Computed values

r2SCAN+rVV10 run on SbTe3 in P-3m1, (11-22) surface finished: surface formation energy = 0.30 J m-2